DFT results

* TiNbO4 in I-4m2, no. 119, (100) face, slab thickness = 5.9 Å: r²SCAN (remark: doubtful: it includes the strain energy of another functional's geometry) surface energy 0.9 J m-2